Calculated properties

H-terminated Si(110) except at the reaction site, reaction GeH4(g) → GeH3* + H* (dissociative adsorption) at two top atoms that surface each other across a trough (bare Si and bare Si), periodic surface cell, 1.25 nm² / r2SCAN+rVV10 (remark: the saddle may be that of another motion) / d(Ge–Si) at the TS (bond formed) 3.48 Å / d(H–Si) at the TS (bond formed) 1.72 Å / d(Ge–H) at the TS (bond cleaved) 1.66 Å / ν$_{i}$(TS), lower bound 49 cm^-1